Computed values

According to r2SCAN+rVV10, cation-codoped polar orthorhombic Hf0.5Zr0.5O2 containing Y (3.12% of cation sites) and Ta (3.12% of cation sites) (zero stress, single Hf15Zr15YTaO64 SQS, homogeneous polarization switching via the tetragonal phase) has a volume per cation site (at the transition state) of 33.65 Å³ and a calculated band gap (at the transition state) of 4.37 eV.